When the reaction O-MoCl4* + N2H4 → O-MoCl3(NHNH2)* + HCl (co-reactant's ligand exchange; following O-H* + MoCl5 → O-MoCl4* + HCl; the grafted Mo is bonded to one O of the surface) on low-cristobalite SiO₂(101) with 4.9 single silanol groups per square nanometre (1.63 nm² surface cell) is calculated with r²SCAN+rVV10, the QTAIM (Bader) charge of the reacting O atom at the transition state is -1.38 e, the QTAIM (Bader) charge of the reacting Mo atom at the transition state is 2.25 e, the QTAIM (Bader) charge of the reacting Cl atom at the transition state is -0.61 e and the QTAIM (Bader) charge of the reacting N atom at the transition state is -0.80 e.